| Compound | Space group | System | expt. | Method | Remark | Result |
|---|---|---|---|---|---|---|
| copper gallium telluride | R-3m, rhombohedral | - | CuGaTe2 (I-42d): formation enthalpy = -168.2 kJ/mol, or -0.4358 eV/atom | PET-OMat-S (machine-learned potential) | - | E_form -0.09 eV atom⁻¹ |
| Sb1 Si7 | R3m, rhombohedral | close dopant pair | - | DFT (r2SCAN) | doubtful | pairwise interaction energy ΔE_int (positive = repulsive) 0.248 eV |
| Hf1 O8 Sn3 | Pmmm, orthorhombic | neutral tin monovacancy (V_{Sn}) (site 3 of 3), supercell of 24 atoms | - | hybrid DFT (HSE06) | - | theoretical largest Eg near the Fermi energy 0.705 eV; theoretical energy separation between the highest filled and lowest empty states 0.274 eV; net spin magnetisation per cell 4 μ_B; maximum spin magnetic moment on a single atom 0.577 μ_B |
| Al2 As1 Ga1 Sr1 | P3m1, trigonal | silicon on the gallium site (Si_{Ga}), sublattice concentration 1/6 | - | DFT (PBEsol) | - | density of states within about 0.4 eV of the Fermi energy 0.258 states/eV per atom |